DFT (LDA) predicts that Ta3NbTi2C6 (P3m1) has a mean density of states in a window of roughly ±0.4 eV centred on EF of 0.310 states/eV per atom.
DFT (LDA) predicts that trigonal ordered Hg0.25Zn0.75S0.75Se0.25 (P3m1) has a heat of formation of -0.68 eV atom⁻¹.
MS-B86bl predicts that YPt (Pm-3m) has a calculated energy band gap of 0.00 eV.
MACE-MPA-0 (machine-learned potential) gives hexagonal MoNb5N6 (molybdenum niobium nitride) (P-6m2) (remark: without LO-TO splitting) a highest Γ-point phonon frequency of 596 cm-1.